First-principles data

Formula, Symmetry, System, Method, Remark, Result, experiment
monoclinic Zr8MnNi, C2/m, 1:1 superlattice, DFT (LDA), -, DOS near EF (about ±0.4 eV) 1.244 states/eV per atom, -
monoclinic ordered Hf0.5Zr0.5Si0.5Ge0.5Se4, P2, 2:2 superlattice, PET-OMAD-S (machine-learned potential), -, formation enthalpy -0.69 eV/atom, -
fluorite-type SnO2, Fm-3m, -, RPA@r2SCAN, -, formation enthalpy -1.66 eV/atom, "SnO2 (tetragonal, P42/mnm): formation enthalpy = -580.7 kJ/mol (298 K)"
Zn2Hg4TeSSe4, Cm, 1 + 1 superlattice, DFT (LDA), doubtful: it includes the strain energy of another functional's geometry, formation enthalpy -0.33 eV/atom, -